Simulation summary

crystal & space group & theory & result \\
\hline
FrAtBr2 & R-3m & r²SCAN+rVV10 & electron density of states mass 1.5 m_e; effective density of conduction states at 300 K 4.8e+19 per cm³; distance to the next conduction band 2.93 eV; hole mass 1.4 m_e; hole density of states mass 3.5 m_e; effective density of valence states at 300 K 1.6e+20 per cm³ \\
La2Pt9In & Cmmm & DFT (r2SCAN) & states at the Fermi level per eV per atom of its element (La 5d) 0.33; states at the Fermi level per eV per atom of its element (La 4f) 0.053; states at the Fermi level per eV per atom of its element (Pt 5d) 0.44; states at the Fermi level per eV per atom of its element (In 5s) 0.061; states at the Fermi level per eV per atom of its element (In 5p) 0.35 \\
PaSr2Tl3Se6 & C2/m & r²SCAN+rVV10 & field gradient Vzz (Sr) 2.07 ×10²¹ V/m²; field gradient's asymmetry (Sr) 0.44; quadrupole coupling size (Sr) 15.2 MHz; highest NQR line (Sr) 2.50 MHz; field gradient Vzz (Pa) 4.76 ×10²¹ V/m²; field gradient's asymmetry (Pa) 0.26 \\
RhNi12Ge3 & P4/mmm & DFT (r2SCAN) & net magnetic moment 0.32 μB/atom \\
USrNa2Br8 & P2/m & r²SCAN+U & hole mass (at 16° from the normal to the bc plane) 4.3 m_e; hole mass (at 16° from c) 9.5 m_e; hole mass (along b) 20 m_e \\
K3Mn2Cl2F5 & I4/mmm & r²SCAN+U & electrons per atom (filled shells, F 2p) 5.8; band centre from the valence band top (filled shells, F 2p) -3.93 eV \\
Sn2ZrBa3O9 & P-3m1 & DFT (r2SCAN) & distance to the next valence band 0.00 eV \\
MgBa3 & P4/mmm & DFT (r2SCAN) & volume 55.3 Å³/atom \\